Computed values

## AgC6F5 ((pentafluorophenyl)silver(I)) (No. 63), V_C, on the 4c site with fractional coordinates (0, 0.4, 0.25)
r2SCAN+rVV10 with HSE06 band edges results
remark: further charges may be stable
zero phonon line (hole capture at charge -1): 2.11 eV
relaxation energy (hole capture at charge -1): 0.29 eV
emission peak if radiative (hole capture at charge -1): 1.83 eV
emission width at 300 K (hole capture at charge -1): 0.43 eV

## wurtz-stannite copper cadmium tin sulphide, V_Cu
DD-RSH-CAM results
transition level above valence band (0/-1): 0.07 eV
transition level below conduction band (0/-1): 1.49 eV

## Sc3S2 (R-3m)
DFT-r2SCAN results
magnetisation: 0.10 T
spin polarisation at Fermi level: -41 %

## olivine-type Mg2GeS4, Ge_S, Wyckoff 8d, x = 0.17, y = 0.52, z = 0.25, optimal growth conditions for forming this defect
r2SCAN with HSE06 band edges results
formation energy with Fermi level in mid gap: 2.96 eV

## alpha-BaZn2As2, V_As, on the 4c site with fractional coordinates (0.35, 0.25, 0.04)
r2SCAN with HSE06 band edges results
remark: further charges may be stable
emission width at 300 K (hole capture at charge -2): 0.27 eV

## Ba2TiS4 (No. 62), Ta_Ti
r2SCAN+rVV10 with HSE06 band edges results
remark: further charges may be stable
transition level above valence band (+1/0): 2.61 eV
transition level below conduction band (+1/0): 0.35 eV

## AlN (aluminium nitride), B_Al-N_i pair
PBE0 results
remark: the host may rearrange around B_Al–N_i(-3); B_Al–N_i(-3) may not be converged
binding energy (positive if they attract) (B_Al(0) + N_i(-3) → B_Al–N_i(-3)): 1.52 eV

## Bi12MnO20 (C2)
r2SCAN+U results
formation energy: -1.40 eV per atom

## Zn4Se3S (R3m), F on Se's site, site 3a at 0 0 0.81, in the growth that favours it most
r2SCAN with HSE06 band edges results
formation energy with Fermi level in mid gap: 1.10 eV

## CdZnSe2 (No. 156), Zn_Cd, optimal growth conditions for forming the defect
r2SCAN+rVV10 with HSE06 band edges results
formation energy with Fermi level in mid gap: -0.10 eV

## La6Ni2Pd (No. 71)
DFT-r2SCAN results
volume: 28.0 Å³ per atom

## (110)-oriented AgInAl4Te8 surface (No. 5), half a layer of Te termination above AgAl2 and, on the other side, half a layer of Te termination above Te
r2SCAN+rVV10 results
mean surface energy: 0.58 J/m²
mean tensile surface stress averaged over directions: 0.5 N/m

## ZnTe (zinc telluride) (No. 186)
r2SCAN+rVV10 with HSE06 band edges results
p type limit above valence band: -0.61 eV
n type limit below conduction band: 0.55 eV

## (011)-oriented kotoite-type cobalt(II) orthoborate surface, O termination above CoO
r2SCAN+U results
moment within spheres of topmost atoms (Co): 2.51 μB

## (110)-oriented Ag2Sn3Se4 surface (No. 12), half a layer of Sn termination above Se, from the bulk band edges
r2SCAN+rVV10 results
electron affinity: 4.59 eV

## (0001)-oriented NiPtF6 surface (No. 148), half a layer of Ni termination above 3 F
r2SCAN+U results
outer atoms move out from slab middle (Ni): -2.10 Å

## CdSnF6 (No. 148), Cd_Sn
DD-RSH-CAM results
transition level above valence band (-1/-2): 5.05 eV
transition level below conduction band (-1/-2): 5.29 eV

## Ta2PdSe5 (No. 63)
r2SCAN+rVV10 results
formation energy: -0.79 eV per atom

## Ga2TeS2 (No. 9), V_Ga, Wyckoff position 4a (0, 0.07, 0)
DFT-HSE06 results
remark: further charges may be stable
transition level above valence band (-2/-3): 1.92 eV
transition level below conduction band (-2/-3): 0.61 eV

## Li2PdSb (F-43m), (100) surface, ending in half a plane of LiPd over LiSb
DFT-r2SCAN results
surface energy: 0.95 J/m²

## 4H-carborundum, Cl_C-Sc_Si pair
DFT-HSE06 results
net spin moment (charge +2): 0 μB
net spin moment (charge +1): 1 μB
net spin moment (charge 0): 0 μB
net spin moment (charge -1): 1 μB
net spin moment (charge -2): 0 μB

## (101)-oriented Au2In surface (No. 139), half a layer of In termination above Au
DFT-r2SCAN results
surface energy: 0.60 J/m²

## (010)-oriented MgCd2Te3 surface (No. 9), MgCdTe2 termination above Cd2Te2, from the bulk band edges
r2SCAN+rVV10 results
electron affinity: 3.91 eV

## TlLaGeSe4 (No. 61), F_Se, on the 8c site with fractional coordinates (0.03, 0.69, 0.0)
r2SCAN+rVV10 with HSE06 band edges results
transition level above valence band (+1/-1): 0.91 eV
transition level below conduction band (+1/-1): 1.08 eV